Computed values

r²SCAN gives monoclinic HOScSe (P21/m) a mh* (harmonic average over directions) of 0.667 m_0. LMBJ gives orthorhombic Be3HgS2Te2 (Cmm2) a mh* (harmonic average over directions) of 0.293 m_0. mBJ predicts that tetragonal O6PbSnTi2 (I4mm) has a mh* (harmonic average over directions) of 0.885 m_0 and a 50th-percentile optical transition energy of 6.913 eV. LDA gives monoclinic SSbScSe2 (Pm) a mh* (harmonic average over directions) of 0.419 m_0. r²SCAN gives trigonal O5Sc2Zn2 (P-3m1) a mh* (harmonic average over directions) of 1.344 m_0. r2SCAN+D3(BJ) gives orthorhombic BCuSTe (I212121) a mh* (harmonic average over directions) of 0.400 m_0. PBEsol gives KRb3Al4As4O2 (P1) (remark: doubtful) a mh* (harmonic average over directions) of 0.434 m_0. PBEsol gives monoclinic Ca2Cd2P3 (C2/m) a mh* (harmonic average over directions) of 0.316 m_0.